According to r²SCAN+D3(BJ)-ATM, a neutral Mo vacancy (V_Mo) (15-fold site) in Mo10Si5P (C2, No. 5) (calculated in a cell of 32 atoms) has a mean density of states in a window of roughly ±0.4 eV centred on E_F of 0.598 states/eV per atom.